First-principles data

Crystal  Space group  System  Functional  Remark  Result
Rb4Au7Sn2  R-3m  r2SCAN structure  r2SCAN + Boltzmann transport with a constant mean free path  this method missed its lab check  low-field ordinary Hall constant at 295 K for a field applied along the a direction (positive if hole-like) -4.43 ×10⁻¹⁰ m³/C; low-field ordinary Hall coefficient R_H at 295 K for B ∥ c -29.7 ×10⁻¹⁰ m³/C; low-field ordinary Hall constant at 295 K, averaged over field directions (positive if hole-like) -12.8 ×10⁻¹⁰ m³/C
LiPtIn2  Fm-3m  r2SCAN structure  r2SCAN + SOC + Boltzmann transport with a constant mean free path  the same calculation in r2SCAN missed its lab check  ordinary Hall coefficient for ω_cτ ≪ 1 at 295 K (R_H < 0 for electrons) 2.69 ×10⁻¹⁰ m³/C
CoTe2  P-3m1  r2SCAN structure  HSE06 + Boltzmann transport with a constant relaxation time  the same calculation in r2SCAN missed its lab check on Hall coefficients for a constant mean free path; without dispersion, so weakly bound layers or chains may lie too far apart; so anisotropic that a polycrystal's value can lie far from the mean  low-field ordinary Hall constant at 295 K for a field applied along the a direction (positive if hole-like) 2.99 ×10⁻¹⁰ m³/C; low-field ordinary Hall coefficient R_H at 295 K for B ∥ c 3.86 ×10⁻¹⁰ m³/C; low-field ordinary Hall constant at 295 K, averaged over field directions (positive if hole-like) 3.28 ×10⁻¹⁰ m³/C
ZrBi₂  Pnnm, orthorhombic  relaxed using the r2SCAN functional, c the shortest axis and b the longest  HSE06 + Boltzmann transport with a constant mean free path  the same calculation in r2SCAN missed its lab check; without dispersion, so weakly bound layers or chains may lie too far apart; the mean Hall coefficient's sign depends on the scattering that is assumed; so anisotropic that a polycrystal's value can lie far from the mean  low-field ordinary Hall constant at 295 K for a field applied along the a direction (positive if hole-like) 46.0 ×10⁻¹⁰ m³/C; ordinary low-field Hall coefficient R_H for B ∥ b at 295 K (negative for electrons) 11.0 ×10⁻¹⁰ m³/C; low-field ordinary Hall coefficient R_H at 295 K for B ∥ c -4.40 ×10⁻¹⁰ m³/C; low-field ordinary Hall constant at 295 K, averaged over field directions (positive if hole-like) 17.5 ×10⁻¹⁰ m³/C